DFT results

amorphous indium gallium oxide with an atomic In:Ga ratio of 1:5, O atom (bonded to 2 In and 2 Ga; 3.31 Å from the defect) at an O vacancy (charge 0; the missing O was bonded to 1 In and 2 Ga; nearest metals Ga at 1.5 Å, In at 1.8 Å, Ga at 2.3 Å, Ga at 3.2 Å and Ga at 3.4 Å) by HSE06 on r²SCAN geometries (remark: such values missed their lab check; a learned potential made the glass) -> NQCC C_Q for ¹⁷O 2.35 MHz
a-In–Ga–Zn–O with cation ratio In:Ga:Zn = 2:1:2, O atom (bonded to 2 In, 1 Ga and 1 Zn; 3.25 Å from the defect) at an O vacancy holding two H (charge +2; as one H on metal and a hydroxyl; the missing O was bonded to 3 In and 1 Zn; nearest metals Zn at 1.9 Å, In at 2.1 Å, In at 2.2 Å, Ga at 3.7 Å and In at 3.8 Å) by r2SCAN meta-GGA (remark: such values missed their lab check; a learned potential made the glass; the sign means little, as η is near 1) -> NQCC C_Q for ¹⁷O -2.78 MHz, η (EFG) 0.92
amorphous In-Ga oxide (In:Ga = 1:2), O atom (bonded to 1 In and 2 Ga at 1.83 to 2.18 Å) (the lower in coupling of 2 such), defect-free, quenched sample 8 by r²SCAN with semicore states (remark: such values missed their lab check; a learned potential made the glass) -> NQCC C_Q for ¹⁷O 4.26 MHz
amorphous In-Zn oxide (In:Zn = 1:5), O atom (bonded to 4 Zn at 1.89 to 2.02 Å), defect-free, quenched sample 3 by r²SCAN with semicore states (remark: such values missed their lab check; a learned potential made the glass) -> NQCC C_Q for ¹⁷O 1.44 MHz
amorphous indium gallium oxide with an atomic In:Ga ratio of 2:1, O atom (bonded to 4 In; 3.90 Å from the defect) at interstitial H (charge +1; as a hydroxyl; nearest metals In at 2.3 Å, In at 2.5 Å, In at 2.8 Å, In at 2.8 Å and In at 2.8 Å) by HSE06 on r²SCAN geometries (remark: such values missed their lab check; a learned potential made the glass) -> NQCC C_Q for ¹⁷O -3.59 MHz
amorphous Ga-Zn oxide (Ga:Zn = 1:5), O atom (bonded to 4 Zn at 1.91 to 2.05 Å) (the lower in coupling of 2 such), defect-free, quenched sample 6 by LAK on r²SCAN geometries (remark: such values missed their lab check; a learned potential made the glass) -> NQCC C_Q for ¹⁷O 1.74 MHz
amorphous indium zinc oxide with an atomic In:Zn ratio of 5:1, O atom (bonded to 4 In; 2.75 Å from the defect) at an O vacancy (charge +2; the missing O was bonded to 2 In and 1 Zn; nearest metals Zn at 2.3 Å, In at 2.5 Å, In at 2.9 Å, Zn at 3.2 Å and In at 3.2 Å) by r2SCAN meta-GGA (remark: such values missed their lab check; a learned potential made the glass) -> NQCC C_Q for ¹⁷O 3.55 MHz, η (EFG) 0.89
a-In–Ga–Zn–O with cation ratio In:Ga:Zn = 2:3:1, O atom (bonded to 2 In and 2 Zn; 3.74 Å from the defect) at an O vacancy with one H 2.5 Å away (charge -1; as H on metal; the missing O was bonded to 2 In, 1 Ga and 1 Zn; the metals nearest to the vacant site are In at 1.6 Å, Ga at 1.7 Å, Zn at 2.3 Å, In at 2.6 Å and In at 3.5 Å) by r2SCAN meta-GGA (remark: such values missed their lab check; a learned potential made the glass; metals trap two of the electrons, and in HSE06 such forms are almost never as stable as charge +1) -> NQCC C_Q for ¹⁷O -1.94 MHz, η (EFG) 0.17
amorphous gallium zinc oxide with an atomic Ga:Zn ratio of 2:1, O atom (bonded to 2 Ga and 2 Zn; 3.88 Å from the defect) at interstitial H (charge -1; as a hydroxyl; nearest metals Ga at 2.4 Å, Zn at 2.5 Å, Zn at 2.7 Å, Ga at 3.2 Å and Ga at 3.2 Å) by LAK on r²SCAN geometries (remark: such values missed their lab check; a learned potential made the glass; metals trap two of the electrons) -> NQCC C_Q for ¹⁷O -3.40 MHz
amorphous In-Ga-Zn oxide (In:Ga:Zn = 10:1:1), O atom (bonded to 4 In; 3.97 Å from the defect) at interstitial H (charge -1; as H on metal; nearest metals In at 1.8 Å, Zn at 2.2 Å, In at 2.8 Å, In at 3.2 Å and In at 3.2 Å) by r2SCAN meta-GGA (remark: such values missed their lab check; a learned potential made the glass; usually not the lowest form at this charge; includes a lasting rearrangement of the glass) -> NQCC C_Q for ¹⁷O -2.23 MHz, η (EFG) 0.57
a-In–Ga–Zn–O with cation ratio In:Ga:Zn = 3:1:1, O atom (bonded to 2 In and 1 Zn; 3.78 Å from the defect) at interstitial H (charge -1; as H on metal; nearest metals Zn at 1.7 Å, In at 1.8 Å, Zn at 2.8 Å, Ga at 3.1 Å and In at 3.2 Å) by LAK on r²SCAN geometries (remark: such values missed their lab check; a learned potential made the glass; usually not the lowest form at this charge) -> NQCC C_Q for ¹⁷O 4.71 MHz
amorphous gallium zinc oxide with an atomic Ga:Zn ratio of 5:1, O atom (of a hydroxyl; neighbours Ga at 1.88 Å (which has 4 O), Ga at 1.91 Å (5 O); H at 0.997 Å; 1.0 Å from the defect) at interstitial H (charge +1; as a hydroxyl; nearest metals Ga at 2.5 Å, Ga at 2.6 Å, Ga at 2.6 Å, Ga at 2.7 Å and Ga at 3.3 Å) by r2SCAN meta-GGA (remark: such values missed their lab check; a learned potential made the glass; includes a lasting rearrangement of the glass) -> NQCC C_Q for ¹⁷O 6.52 MHz, η (EFG) 0.49
amorphous In-Zn oxide (In:Zn = 1:2), O atom (bonded to 1 In and 3 Zn; 3.52 Å from the defect) at interstitial H (charge +1; as a hydroxyl; nearest metals Zn at 2.4 Å, Zn at 2.4 Å, Zn at 2.5 Å, Zn at 2.6 Å and In at 2.6 Å) by LAK on r²SCAN geometries (remark: such values missed their lab check; a learned potential made the glass; the sign means little, as η is near 1) -> NQCC C_Q for ¹⁷O -1.72 MHz
amorphous InGaZnO4 (a-InGaZnO4), O atom (bonded to 1 Ga and 2 Zn; 2.99 Å from the defect) at an O vacancy with one H 2.1 Å away (charge -1; as H on metal; the missing O was bonded to 1 Ga and 2 Zn; the metals nearest to the vacant site are Zn at 1.4 Å, Ga at 1.6 Å, Zn at 2.8 Å, Zn at 3.4 Å and Zn at 3.6 Å) by r2SCAN meta-GGA (remark: such values missed their lab check; a learned potential made the glass; metals trap two of the electrons, and in HSE06 such forms are almost never as stable as charge +1) -> NQCC C_Q for ¹⁷O 4.20 MHz, η (EFG) 0.59
amorphous gallium zinc oxide with an atomic Ga:Zn ratio of 1:1, O atom (bonded to 1 Ga and 3 Zn at 1.85 to 2.28 Å), defect-free, quenched sample 4 by LAK on r²SCAN geometries (remark: such values missed their lab check; a learned potential made the glass) -> NQCC C_Q for ¹⁷O 4.11 MHz
a-In–Ga–Zn–O with cation ratio In:Ga:Zn = 5:1:3, O atom (bonded to 3 In and 1 Zn; 2.56 Å from the defect) at interstitial H (charge +1; as a hydroxyl; nearest metals Zn at 2.3 Å, Zn at 2.4 Å, Zn at 2.6 Å, In at 2.8 Å and Zn at 3.0 Å) by r2SCAN meta-GGA (remark: such values missed their lab check; a learned potential made the glass) -> NQCC C_Q for ¹⁷O -2.51 MHz, η (EFG) 0.60
amorphous indium zinc oxide with an atomic In:Zn ratio of 2:1, O atom (bonded to 2 In and 1 Zn; 2.96 Å from the defect) at an O vacancy holding one H (charge +1; as H on metal; the missing O was bonded to 4 In; nearest metals In at 1.9 Å, In at 2.4 Å, In at 2.4 Å, In at 2.8 Å and Zn at 3.5 Å) by HSE06 on r²SCAN geometries (remark: such values missed their lab check; a learned potential made the glass) -> NQCC C_Q for ¹⁷O 4.99 MHz
amorphous indium gallium oxide with an atomic In:Ga ratio of 3:1, O atom (bonded to 2 In and 1 Ga; 3.40 Å from the defect) at an O vacancy (charge 0; the missing O was bonded to 2 In and 1 Ga; nearest metals In at 1.6 Å, Ga at 1.6 Å, In at 2.3 Å, In at 3.2 Å and Ga at 3.5 Å) by LAK on r²SCAN geometries (remark: such values missed their lab check; a learned potential made the glass) -> NQCC C_Q for ¹⁷O 3.80 MHz
amorphous indium gallium oxide with an atomic In:Ga ratio of 1:1, O atom (bonded to 2 In and 1 Ga; 3.34 Å from the defect) (the higher in coupling of 2 such) at an O vacancy with one H 3.4 Å away (charge -1; as H on metal; the missing O was bonded to 3 In and 1 Ga; the metals nearest to the vacant site are In at 1.5 Å, In at 2.0 Å, Ga at 2.2 Å, In at 3.3 Å and Ga at 3.6 Å) by HSE06 on r²SCAN geometries (remark: such values missed their lab check; a learned potential made the glass; metals trap two of the electrons, and in HSE06 such forms are almost never as stable as charge +1) -> NQCC C_Q for ¹⁷O 5.55 MHz
a-In–Ga–Zn–O with cation ratio In:Ga:Zn = 3:2:1, O atom (bonded to 3 In and 1 Zn; 2.37 Å from the defect) at an O vacancy holding one H (charge -1; as H on metal; the missing O was bonded to 2 In, 1 Ga and 1 Zn; nearest metals Zn at 1.8 Å, Ga at 2.0 Å, In at 2.2 Å, In at 2.6 Å and In at 3.3 Å) by HSE06 on r²SCAN geometries (remark: such values missed their lab check; a learned potential made the glass; it may ionize in a larger cell; metals trap two of the electrons, and in HSE06 such forms are almost never as stable as charge +1; includes a lasting rearrangement of the glass) -> NQCC C_Q for ¹⁷O -2.55 MHz
a-In–Ga–Zn–O with cation ratio In:Ga:Zn = 2:1:1, O atom (bonded to 3 In and 1 Zn; 2.98 Å from the defect) at an O vacancy (charge 0; the missing O was bonded to 1 In and 2 Ga; nearest metals In at 1.6 Å, Ga at 1.7 Å, Ga at 2.2 Å, Zn at 3.4 Å and Zn at 3.5 Å) by LAK on r²SCAN geometries (remark: such values missed their lab check; a learned potential made the glass; the sign means little, as η is near 1) -> NQCC C_Q for ¹⁷O 1.70 MHz
a-In–Ga–Zn–O with cation ratio In:Ga:Zn = 1:1:4, O atom (of a hydroxyl; neighbours Zn at 1.97 Å (which has 5 O), Zn at 2.07 Å (5 O), Zn at 2.09 Å (5 O); H at 0.970 Å; 0.97 Å from the defect) at interstitial H (charge +1; as a hydroxyl; nearest metals Zn at 2.4 Å, Zn at 2.4 Å, Zn at 2.5 Å, Zn at 2.7 Å and In at 2.7 Å) by LAK on r²SCAN geometries (remark: such values missed their lab check; a learned potential made the glass) -> NQCC C_Q for ¹⁷O -6.39 MHz, η (EFG) 0.42
amorphous Ga-Zn oxide (Ga:Zn = 1:2), O atom (bonded to 1 Ga and 3 Zn; 3.74 Å from the defect) at interstitial H (charge -1; as H on metal; nearest metals Zn at 1.6 Å, Zn at 1.8 Å, Ga at 3.2 Å, Ga at 3.4 Å and Zn at 3.5 Å) by LAK on r²SCAN geometries (remark: such values missed their lab check; a learned potential made the glass; usually not the lowest form at this charge; includes a lasting rearrangement of the glass) -> NQCC C_Q for ¹⁷O -1.86 MHz
amorphous indium zinc oxide with an atomic In:Zn ratio of 1:1, O atom (bonded to 1 In and 2 Zn; 2.84 Å from the defect) at an O vacancy holding one H (charge +1; as H on metal; the missing O was bonded to 1 In and 3 Zn; nearest metals In at 1.8 Å, Zn at 2.1 Å, Zn at 2.3 Å, Zn at 3.1 Å and Zn at 3.3 Å) by LAK on r²SCAN geometries (remark: such values missed their lab check; a learned potential made the glass; includes a lasting rearrangement of the glass) -> NQCC C_Q for ¹⁷O 3.23 MHz